{"compound": "the reaction SiH3Cl* → SiH3* + Cl* on Si-terminated PtSi(011) (axes b < a < c) precovered with 17.7 Pt per nm²", "system": "1.58 nm² cell", "method": "rev-vdW-DF2", "remark": "this method missed its lab check on clean surfaces' barriers; a bond is so stretched that an adsorbate may be little more than its pieces; the path may rise further; only an estimate, as no saddle converged; further bonds break past the saddle; the top lies below the separated reactants or products", "reverse activation energy relative to the separately adsorbed products [eV]": 1.17}
{"compound": "the reaction Si2H6* → SiH3SiH2* + H* on Ni/Si-terminated NiSi(111) precovered with 0.6 iPr-dad per nm²", "system": "1.54 nm² cell, iPr-dad: 1,4-diisopropyl-1,4-diazabutadiene", "method": "r2SCAN+rVV10//rev-vdW-DF2", "remark": "the same calculation in rev-vdW-DF2 missed its lab check on clean surfaces' barriers", "reverse activation energy relative to the separately adsorbed products [eV]": 1.43, "E_a,app (from the gas-phase reactant) [eV]": -0.57}
{"compound": "Si3H8* → SiH3SiH2* + SiH3* on CH2CHCH2-precovered (3.4 nm⁻²) Co/Si-terminated CoSi(100)", "system": "A = 1.17 nm²", "method": "optB88-vdW//rev-vdW-DF2", "remark": "the same calculation in rev-vdW-DF2 missed its lab check on clean surfaces' barriers; the layer rearranges into a higher form than its reference, and a lower one may exist; the barrier may be far too high, as the path may not begin at the reactant's lowest pose; a lower path, on which other bonds change too, may exist", "reverse activation energy relative to the separately adsorbed products [eV]": 2.96}